Q: What does r2SCAN on HSE06 geometries give for a nearest-neighbor Sc_Hf–Y_Hf pair in baddeleyite-type hafnium dioxide (charge -1, spin 1/2, about C1 symmetry) (remark: this charge is never the stable one)?
A: The combined contribution of all hafnium atoms to the net spin magnetisation is -0.04 electrons, the combined contribution of all oxygen atoms to the net spin magnetisation is 1.05 electrons, the combined contribution of all scandium atoms to the net spin magnetisation is -0.01 electrons and the combined contribution of all yttrium atoms to the net spin magnetisation is 0.00 electrons.

Q: What does DD-PBE0 on HSE06 geometries give for a nearest-neighbor La_Hf–Vac_O pair in HZO in #7 (polar orthorhombic phase, Hf and Zr in alternate (001) planes, charge 0, spin 1/2, on the O site with 2 Hf and 1 Zr at a mean 2.11 Å, about C1 symmetry)?
A: The combined contribution of all hafnium atoms to the net spin magnetisation is 0.15 electrons, the combined contribution of all lanthanum atoms to the net spin magnetisation is 0.19 electrons, the combined contribution of all oxygen atoms to the net spin magnetisation is 0.32 electrons and the combined contribution of all zirconium atoms to the net spin magnetisation is 0.34 electrons.